Relaxed structures from a DFT study of interstitial O at the perfect basal screw dislocation in AlN (P63mc)

They can include metastable forms and reference structures, such as a clean host or a free molecule. Learned potentials proposed many of the starting structures, and made any amorphous part.

The defect in the perfect supercell (Al288N288O, charge +1, net moment 1 μB), relaxed in r2SCAN:
577
Lattice="16.144 -14.9349 0 16.144 14.9349 0 0 0 12.4276" pbc="T T T"
N 19.769 -10.493 0.01
N 23.314 -8.069 0.001
Al 8.976 -7.486 -0.001
Al 19.727 -7.479 0
N 8.975 -5.585 0
N 19.73 -5.578 0
N 25.111 -5.582 0
Al 7.183 -5.003 0.001
Al 12.557 -4.986 -0.001
Al 23.319 -4.986 0
N 7.176 -3.1 0.002
N 12.556 -3.088 0
N 17.938 -3.086 -0.001
N 23.32 -3.088 -0.001
Al 3.665 -2.589 0.004
Al 8.973 -2.507 0.002
Al 14.351 -2.499 0
Al 19.732 -2.498 -0.001
N 3.636 -0.701 0.011
N 8.966 -0.607 0.002
N 14.35 -0.599 0
N 19.733 -0.598 -0.001
Al 1.801 -0.546 0.015
Al 7.176 -0.02 0.005
Al 12.556 -0.013 0.001
Al 17.939 -0.01 -0.001
N 7.172 1.882 0.005
N 12.555 1.887 0.001
N 17.939 1.89 -0.001
Al 8.969 2.473 0.003
Al 14.349 2.475 0
Al 19.733 2.475 -0.001
Al 3.708 2.576 0.041
N 8.964 4.373 0.002
N 14.348 4.378 0
N 19.732 4.378 -0.001
Al 7.173 4.967 0.003
Al 12.55 4.957 0.001
Al 17.939 4.963 -0.001
N 12.549 6.857 0
N 23.327 6.857 0
Al 14.34 7.434 0.002
Al 19.735 7.448 0
Al 8.965 7.452 0.001
N 14.338 9.333 0.002
N 19.731 9.365 0.001
Al 12.544 9.931 0
Al 17.942 9.933 0.006
Al 14.341 12.406 0.002
N 17.997 -12.61 0.101
N 15.273 -13.05 1.548
N 11.666 -10.562 1.549
Al 17.043 -7.478 1.548
N 27.815 -0.61 1.547
Al 26.015 -0.017 1.55
N 26.017 1.882 1.55
Al 27.808 2.474 1.548
N 17.03 -10.493 1.589
Al 15.234 -9.936 1.554
Al 20.643 -9.931 1.574
N 9.871 -8.074 1.552
N 15.24 -8.049 1.551
N 20.631 -8.046 1.563
Al 11.662 -7.479 1.552
Al 22.426 -7.468 1.556
N 6.289 -5.595 1.555
N 11.663 -5.58 1.553
N 17.042 -5.577 1.552
N 22.424 -5.573 1.553
Al 9.87 -4.994 1.554
Al 15.249 -4.986 1.552
Al 20.628 -4.986 1.552
Al 26.005 -4.995 1.554
N 4.501 -3.129 1.576
N 9.867 -3.094 1.555
N 15.248 -3.086 1.553
N 20.629 -3.087 1.552
N 26.009 -3.095 1.552
Al 6.293 -2.516 1.563
Al 11.661 -2.501 1.554
Al 17.041 -2.497 1.552
Al 22.422 -2.5 1.552
Al 27.799 -2.51 1.553
N 0.878 -0.702 1.6
N 6.281 -0.615 1.561
N 11.658 -0.602 1.554
N 17.041 -0.597 1.552
N 22.425 -0.601 1.551
Al 4.493 -0.03 1.565
Al 9.865 -0.016 1.556
Al 15.247 -0.011 1.553
Al 20.63 -0.012 1.552
Al 31.406 -0.018 1.557
N 4.506 1.872 1.571
N 9.862 1.883 1.556
N 15.247 1.89 1.553
N 20.631 1.889 1.552
Al 6.3 2.474 1.571
Al 11.657 2.472 1.555
Al 17.041 2.475 1.552
Al 22.425 2.473 1.552
N 6.28 4.374 1.561
N 11.655 4.371 1.554
N 17.041 4.378 1.552
N 22.426 4.374 1.552
Al 9.862 4.961 1.556
Al 15.246 4.959 1.554
Al 20.632 4.96 1.552
Al 26.014 4.962 1.551
N 9.86 6.861 1.554
N 15.247 6.864 1.555
N 20.632 6.864 1.551
Al 11.653 7.446 1.554
Al 17.04 7.447 1.554
Al 22.432 7.44 1.553
N 11.655 9.348 1.554
N 17.041 9.364 1.551
Al 15.227 9.909 1.557
Al 20.644 9.911 1.569
N 15.223 11.806 1.556
Al 17.004 12.345 1.619
Al 17.015 -12.359 1.673
N 17.938 -13.065 3.13
Al 14.346 -12.458 3.105
N 14.351 -10.56 3.102
N 19.731 -10.557 3.109
Al 12.556 -9.968 3.104
Al 17.947 -9.93 3.125
N 12.559 -8.069 3.105
N 23.317 -8.069 3.109
N 17.943 -8.044 3.114
Al 8.975 -7.486 3.106
Al 14.349 -7.467 3.107
Al 19.735 -7.458 3.114
N 8.975 -5.586 3.108
N 14.351 -5.572 3.108
N 19.733 -5.566 3.109
N 25.11 -5.583 3.107
Al 7.184 -5.002 3.11
Al 12.558 -4.987 3.106
Al 17.937 -4.983 3.105
Al 23.318 -4.988 3.108
N 7.181 -3.101 3.114
N 12.557 -3.088 3.107
N 17.938 -3.085 3.106
N 23.319 -3.089 3.106
N 28.695 -3.101 3.107
Al 3.595 -2.523 3.118
Al 8.975 -2.507 3.111
Al 14.351 -2.498 3.106
Al 19.732 -2.498 3.105
Al 25.112 -2.504 3.106
N 3.586 -0.62 3.111
N 8.969 -0.608 3.111
N 14.349 -0.599 3.107
N 19.733 -0.599 3.105
N 25.118 -0.605 3.103
N 30.497 -0.611 3.1
Al 1.796 -0.031 3.118
Al 7.179 -0.021 3.116
Al 12.556 -0.014 3.108
Al 17.939 -0.011 3.106
Al 23.322 -0.014 3.104
Al 28.701 -0.018 3.104
N 7.181 1.879 3.12
N 12.554 1.886 3.109
N 17.939 1.89 3.105
N 23.324 1.885 3.104
N 28.705 1.88 3.101
Al 3.591 2.477 3.116
Al 8.973 2.473 3.114
Al 14.348 2.473 3.107
Al 19.733 2.475 3.105
Al 25.117 2.472 3.103
N 8.967 4.372 3.11
N 14.347 4.374 3.106
N 19.733 4.377 3.105
N 25.118 4.372 3.103
Al 7.178 4.967 3.114
Al 12.552 4.957 3.108
Al 17.938 4.959 3.106
Al 23.324 4.958 3.106
N 12.551 6.858 3.107
N 17.937 6.863 3.105
N 23.325 6.858 3.108
Al 14.344 7.438 3.111
Al 19.737 7.435 3.111
Al 8.966 7.453 3.109
N 14.343 9.338 3.112
N 19.737 9.334 3.114
Al 12.549 9.932 3.109
Al 17.946 9.909 3.123
N 17.949 11.804 3.128
Al 14.338 12.42 3.111
N 15.248 -13.054 4.655
Al 17.04 -12.458 4.676
N 11.662 -10.563 4.656
N 17.043 -10.559 4.661
Al 15.248 -9.963 4.656
Al 20.63 -9.967 4.666
N 9.87 -8.073 4.659
N 15.249 -8.065 4.657
N 20.628 -8.068 4.663
Al 11.662 -7.479 4.658
Al 17.04 -7.462 4.662
Al 22.421 -7.477 4.663
N 6.283 -5.589 4.662
N 11.663 -5.58 4.66
N 17.04 -5.568 4.661
N 22.421 -5.578 4.66
Al 9.87 -4.994 4.661
Al 15.247 -4.981 4.66
Al 20.629 -4.981 4.662
Al 26.005 -4.996 4.66
N 4.489 -3.104 4.668
N 9.868 -3.095 4.663
N 15.247 -3.083 4.66
N 20.629 -3.084 4.66
N 26.008 -3.095 4.659
Al 6.284 -2.512 4.665
Al 11.662 -2.502 4.662
Al 17.041 -2.496 4.659
Al 22.422 -2.499 4.659
Al 27.798 -2.509 4.659
N 0.896 -0.619 4.667
N 6.275 -0.611 4.667
N 11.658 -0.603 4.662
N 17.041 -0.597 4.66
N 22.425 -0.6 4.658
N 27.806 -0.609 4.656
Al 4.485 -0.021 4.669
Al 9.866 -0.017 4.665
Al 15.247 -0.012 4.66
Al 20.63 -0.012 4.658
Al 26.01 -0.017 4.657
Al 31.39 -0.021 4.658
N 4.483 1.879 4.668
N 9.865 1.883 4.666
N 15.246 1.888 4.66
N 20.631 1.888 4.658
N 26.013 1.882 4.656
Al 6.279 2.473 4.668
Al 11.658 2.472 4.663
Al 17.041 2.473 4.659
Al 22.425 2.472 4.658
Al 27.803 2.474 4.654
N 6.276 4.372 4.664
N 11.656 4.372 4.662
N 17.041 4.374 4.659
N 22.426 4.371 4.659
Al 9.863 4.961 4.664
Al 15.245 4.955 4.661
Al 20.633 4.956 4.66
Al 26.012 4.962 4.657
N 9.861 6.861 4.662
N 15.244 6.855 4.661
N 20.634 6.856 4.662
Al 11.654 7.446 4.661
Al 17.038 7.436 4.663
Al 22.428 7.444 4.661
N 11.654 9.347 4.66
N 17.036 9.336 4.664
Al 15.242 9.927 4.66
Al 20.636 9.929 4.665
N 15.246 11.831 4.657
Al 17.039 12.415 4.669
N 17.937 -13.059 6.213
Al 14.344 -12.457 6.203
N 14.35 -10.559 6.206
N 19.729 -10.562 6.218
Al 12.556 -9.968 6.208
Al 17.939 -9.958 6.21
N 12.559 -8.069 6.211
N 17.938 -8.062 6.211
N 23.315 -8.072 6.216
Al 8.973 -7.485 6.212
Al 14.35 -7.473 6.21
Al 19.732 -7.471 6.214
N 8.973 -5.585 6.214
N 14.351 -5.575 6.212
N 19.731 -5.574 6.214
N 25.109 -5.584 6.213
Al 7.182 -4.999 6.215
Al 12.558 -4.988 6.213
Al 17.939 -4.979 6.213
Al 23.316 -4.99 6.214
N 7.177 -3.098 6.218
N 12.558 -3.089 6.214
N 17.939 -3.082 6.213
N 23.318 -3.091 6.213
N 28.699 -3.1 6.211
Al 3.591 -2.515 6.217
Al 8.972 -2.506 6.216
Al 14.351 -2.497 6.214
Al 19.732 -2.495 6.213
Al 25.11 -2.505 6.212
N 3.583 -0.613 6.226
N 8.964 -0.606 6.218
N 14.35 -0.598 6.214
N 19.734 -0.596 6.213
N 25.116 -0.605 6.211
N 30.494 -0.613 6.21
Al 1.793 -0.021 6.215
Al 7.172 -0.019 6.221
Al 12.556 -0.014 6.215
Al 17.939 -0.011 6.213
Al 23.321 -0.014 6.212
Al 28.698 -0.018 6.208
N 7.17 1.88 6.222
N 12.554 1.885 6.216
N 17.939 1.889 6.214
N 23.322 1.884 6.211
N 28.7 1.881 6.207
Al 3.587 2.474 6.222
Al 8.966 2.472 6.218
Al 14.349 2.471 6.214
Al 19.734 2.471 6.213
Al 25.114 2.473 6.209
N 8.964 4.371 6.216
N 14.347 4.371 6.214
N 19.734 4.371 6.213
N 25.116 4.372 6.21
Al 7.173 4.964 6.218
Al 12.553 4.958 6.215
Al 17.94 4.954 6.213
Al 23.323 4.959 6.212
N 12.552 6.858 6.214
N 17.941 6.854 6.212
N 23.324 6.859 6.213
Al 14.344 7.442 6.212
Al 19.735 7.44 6.213
Al 8.965 7.451 6.215
N 14.345 9.344 6.212
N 19.733 9.343 6.215
Al 12.55 9.933 6.212
Al 17.939 9.924 6.211
N 17.94 11.828 6.214
Al 14.345 12.42 6.209
Al 17.031 -12.444 7.741
N 15.242 -13.052 7.755
N 11.66 -10.562 7.761
N 17.037 -10.552 7.754
Al 15.243 -9.958 7.758
Al 20.627 -9.965 7.769
N 9.869 -8.073 7.765
N 15.247 -8.062 7.763
N 20.627 -8.067 7.766
Al 11.661 -7.478 7.763
Al 17.039 -7.465 7.762
Al 22.42 -7.477 7.768
N 6.283 -5.588 7.767
N 11.662 -5.58 7.766
N 17.04 -5.569 7.764
N 22.42 -5.579 7.767
Al 9.87 -4.994 7.767
Al 15.247 -4.982 7.764
Al 20.628 -4.982 7.766
Al 26.004 -4.996 7.765
N 4.487 -3.101 7.769
N 9.868 -3.094 7.768
N 15.247 -3.084 7.766
N 20.629 -3.085 7.766
N 26.007 -3.096 7.765
Al 6.283 -2.512 7.769
Al 11.661 -2.502 7.768
Al 17.041 -2.496 7.767
Al 22.422 -2.499 7.766
Al 27.796 -2.51 7.761
N 0.892 -0.619 7.779
N 6.269 -0.611 7.777
N 11.658 -0.602 7.769
N 17.041 -0.597 7.767
N 22.425 -0.6 7.766
N 27.807 -0.61 7.763
Al 4.48 -0.02 7.779
Al 9.865 -0.016 7.77
Al 15.247 -0.011 7.768
Al 20.631 -0.012 7.767
Al 26.01 -0.017 7.764
Al 31.384 -0.015 7.756
N 4.479 1.878 7.782
N 9.862 1.883 7.771
N 15.247 1.889 7.769
N 20.631 1.888 7.768
N 26.01 1.882 7.763
Al 6.276 2.474 7.773
Al 11.657 2.472 7.769
Al 17.041 2.474 7.768
Al 22.426 2.472 7.766
Al 27.797 2.475 7.758
N 6.273 4.372 7.771
N 11.655 4.372 7.768
N 17.041 4.376 7.768
N 22.427 4.371 7.766
Al 9.862 4.961 7.769
Al 15.244 4.955 7.766
Al 20.633 4.955 7.765
Al 26.01 4.963 7.763
N 9.861 6.86 7.768
N 15.244 6.855 7.764
N 20.634 6.855 7.765
Al 11.653 7.446 7.766
Al 17.037 7.433 7.761
Al 22.428 7.444 7.766
N 11.653 9.347 7.764
N 17.035 9.334 7.758
Al 15.241 9.924 7.762
Al 20.637 9.929 7.763
N 15.246 11.828 7.765
Al 17.037 12.411 7.753
N 17.929 -13.049 9.278
Al 14.327 -12.445 9.294
N 14.341 -10.553 9.307
N 19.725 -10.553 9.326
Al 12.55 -9.963 9.313
Al 17.933 -9.941 9.301
N 12.556 -8.066 9.317
N 17.94 -8.05 9.311
N 23.316 -8.07 9.321
Al 8.974 -7.485 9.319
Al 14.347 -7.468 9.314
Al 19.732 -7.463 9.316
N 8.974 -5.585 9.32
N 14.35 -5.572 9.317
N 19.732 -5.569 9.318
N 25.11 -5.583 9.32
Al 7.183 -5.001 9.32
Al 12.557 -4.987 9.319
Al 17.937 -4.984 9.32
Al 23.317 -4.988 9.32
N 7.18 -3.1 9.321
N 12.556 -3.088 9.321
N 17.938 -3.085 9.32
N 23.319 -3.089 9.319
N 28.693 -3.101 9.315
Al 3.595 -2.529 9.319
Al 8.974 -2.506 9.321
Al 14.351 -2.498 9.321
Al 19.732 -2.498 9.321
Al 25.111 -2.504 9.319
N 8.966 -0.606 9.324
N 14.349 -0.599 9.321
N 19.733 -0.598 9.32
N 25.119 -0.605 9.319
N 30.504 -0.617 9.319
Al 1.802 -0.001 9.289
Al 7.175 -0.018 9.325
Al 12.556 -0.014 9.322
Al 17.939 -0.011 9.321
Al 23.322 -0.014 9.32
Al 28.696 -0.017 9.313
N 7.17 1.881 9.326
N 12.554 1.886 9.322
N 17.939 1.89 9.321
N 23.324 1.885 9.32
N 28.693 1.879 9.309
Al 3.582 2.487 9.327
Al 8.967 2.473 9.323
Al 14.348 2.474 9.322
Al 19.733 2.475 9.32
Al 25.117 2.472 9.319
N 8.964 4.372 9.322
N 14.347 4.376 9.322
N 19.733 4.378 9.321
N 25.118 4.372 9.319
Al 7.174 4.966 9.321
Al 12.551 4.957 9.321
Al 17.938 4.961 9.321
Al 23.324 4.958 9.319
N 12.55 6.857 9.32
N 17.937 6.868 9.322
N 23.325 6.858 9.319
Al 14.342 7.436 9.314
Al 19.739 7.433 9.317
Al 8.965 7.452 9.321
N 14.34 9.336 9.311
N 19.74 9.332 9.315
Al 12.545 9.931 9.316
Al 17.951 9.894 9.294
N 17.95 11.796 9.29
Al 14.333 12.412 9.307
N 3.561 -0.619 9.351
N 15.215 -13.049 10.841
Al 17.002 -12.416 10.806
N 17.014 -10.519 10.827
Al 17 12.228 10.806
O 16.972 14.09 10.759
N 11.665 -10.563 10.871
Al 15.232 -9.942 10.858
Al 20.637 -9.937 10.866
N 9.87 -8.074 10.873
N 15.239 -8.051 10.87
N 20.63 -8.05 10.867
Al 11.661 -7.478 10.872
Al 17.04 -7.476 10.872
Al 22.424 -7.47 10.874
N 6.289 -5.595 10.874
N 11.662 -5.579 10.873
N 17.041 -5.576 10.873
N 22.423 -5.574 10.874
Al 9.87 -4.994 10.874
Al 15.248 -4.985 10.872
Al 20.627 -4.987 10.875
Al 26.004 -4.995 10.873
N 4.5 -3.128 10.858
N 9.867 -3.094 10.875
N 15.248 -3.086 10.873
N 20.629 -3.087 10.874
N 26.009 -3.095 10.873
Al 6.292 -2.512 10.871
Al 11.661 -2.501 10.875
Al 17.041 -2.497 10.874
Al 22.422 -2.5 10.873
Al 27.799 -2.51 10.871
N 6.271 -0.609 10.878
N 11.658 -0.602 10.875
N 17.041 -0.597 10.874
N 22.425 -0.601 10.873
N 27.815 -0.609 10.873
Al 4.482 -0.018 10.894
Al 9.865 -0.016 10.877
Al 15.247 -0.011 10.874
Al 20.63 -0.011 10.873
Al 26.014 -0.017 10.873
Al 31.355 -0.002 10.862
N 4.47 1.885 10.897
N 9.862 1.883 10.877
N 15.247 1.89 10.875
N 20.631 1.889 10.874
N 26.017 1.882 10.872
Al 6.283 2.476 10.876
Al 11.657 2.472 10.875
Al 17.041 2.476 10.874
Al 22.426 2.473 10.873
Al 27.808 2.473 10.871
N 6.276 4.374 10.875
N 11.654 4.372 10.875
N 17.041 4.379 10.874
N 22.426 4.374 10.873
Al 9.861 4.961 10.876
Al 15.246 4.961 10.873
Al 20.633 4.96 10.875
Al 26.014 4.962 10.872
N 9.86 6.861 10.875
N 15.247 6.868 10.873
N 20.633 6.864 10.877
Al 11.653 7.446 10.874
Al 22.433 7.44 10.874
Al 17.04 7.45 10.874
N 11.655 9.348 10.873
N 17.04 9.377 10.875
Al 15.215 9.895 10.87
Al 20.644 9.91 10.862
N 15.212 11.797 10.867
N 1.494 1.145 11.906
Al 14.357 -12.448 12.421
N 14.358 -10.553 12.422
Al 12.558 -9.966 12.423
Al 17.93 -9.995 12.412
N 12.558 -8.068 12.425
N 17.935 -8.079 12.422
Al 14.346 -7.464 12.424
N 14.35 -5.569 12.426
Al 17.938 -4.985 12.426
N 28.697 -3.099 12.426
Al 25.112 -2.504 12.426
N 25.119 -0.604 12.425
N 30.531 -0.619 12.417
Al 23.322 -0.014 12.426
Al 28.709 -0.019 12.425
N 23.324 1.886 12.426
N 28.715 1.879 12.426
Al 25.118 2.472 12.425
N 25.119 4.371 12.425
Al 23.325 4.958 12.426
N 17.938 6.872 12.426
N 17.932 11.917 12.417
